Simulation summary

Within r2SCAN, interstitial Na at the threading edge (a-type) dislocation in GaN (space group P63mc) (Burgers vector 1/3⟨11-20⟩, line along [0001], glide plane (1-100), core structure: 5/7 ring, one defect per 10.4 Å of line) is found to have a dNN(Na) at the dislocation core, q = +1 of 2.24 Å, a Löwdin Q(Na), core site, charge state +1 of 0.84 e, a distance of the lowest-energy site from the dislocation core centre, charge state +1 of 1.3 Å and a ΔV/V (Voronoi) of its most favorable site in the clean core (q = +1) of 4.6 %.